crystal; case; theory; remark; result
the aqueous cleavage of the Si-O bond of Si(OSiH3)3-OH (a cluster model of SiO2) by F⁻ with NH4⁺; 3 further explicit waters, etchant at 1 mol/L, its parts already together, associative path; PBE0-D3(BJ)/SMD//B3LYP-D4; this method missed its lab check; "Gibbs energy of the intermediate relative to the separated reactants (adduct, 25 °C) 31.1 kJ/mol; Gibbs energy of the second transition state relative to the separated reactants (Si-O breaks and H transfer, 25 °C) 65.3 kJ/mol; Gibbs energy of the product complex relative to the separated reactants (25 °C) 47.5 kJ/mol"
the aqueous cleavage of the Si-N bond of Si(OH)-NH at a corner of the cage Si4(NH)6, whose other corners bear H (a cluster model of silicon nitride) by F⁻; 3 further explicit waters, etchant at 1 mol/L, associative path; r2SCAN-D4/SMD//B3LYP-D4; this method missed its lab check; "Gibbs energy of the intermediate relative to the separated reactants (adduct, 25 °C) 26.2 kJ/mol; Gibbs energy of the second transition state relative to the separated reactants (Si-N breaks and 2 H transfers, 25 °C) 36.8 kJ/mol"
H3PO4-assisted attack of water on Si(OH)3-OHf(OH)3 (a cluster representing hafnium silicate) that breaks the Si–O bond in aqueous solution; with 3 extra explicit water molecules and 1 M etchant, via an associative route; PBE0-D3(BJ)/SMD//B3LYP-D4; "this method missed its lab check; includes the metal's uptake of water; the metal may hold too few waters; forms with a further bridge, which can be much lower, were left out"; "Gibbs energy of the intermediate relative to the separated reactants (adduct, 25 °C) 15.4 kJ/mol; Gibbs energy of the product complex relative to the separated reactants (25 °C) -72.0 kJ/mol"